{"formula": "rhombohedral ZnTi2N3", "sg": "R3m", "xc": "DFT-r2SCAN", "net spin moment [μB per atom]": 0.0}